TiAl3 in C2/m, Hf substituting for Ti, 1 in 6 | PBEsol | unit-cell edge length a 9.586 Å | cell length b 2.865 Å | unit-cell parameter c 9.647 Å | average of the 12 shortest interatomic distances from the doping site 2.877 Å | lattice volume change on a per-atom basis 1.447 %
ordered Sc0.25In0.25Al0.5N in P2/m, neutral Sc vacancy, 32-atom supercell, referenced to the pure elements | PBE (remark: doubtful: it includes the strain energy of another functional's geometry) | formation energy 7.90 eV
MgSn2SSe2 in P-3m1, neutral Mg vacancy, 24 atoms per supercell | HSE06 | calculated widest DOS gap near the Fermi level EF 0.638 eV | calculated gap between the highest occupied and lowest unoccupied levels 0.638 eV
ordered NaLiTe0.5Se0.5 in R3m, (11-20) surface, t_film = 11.8 Å | PBEsol | ionisation energy 4.61 eV
TaSi3C4 in P3m1, neutral C vacancy (site 2 of 4), 32-atom supercell, referenced to the pure elements | SevenNet-l3i5 (machine-learned potential) | formation energy 2.00 eV
ordered MgSn0.5Si0.25Ge0.25N2 in P1 | PBEsol | calculated E_gap 2.13 eV
Pr in P63/mmc | PBEsol (remark: doubtful) | unit-cell edge length a 3.114 Å | ⟨dNN⟩ 3.114 Å | min. internuclear distance 3.114 Å
B20 CoGe in P213, (001) surface, 11.6 Å film | PBE | surface energy 1.30 J/m^2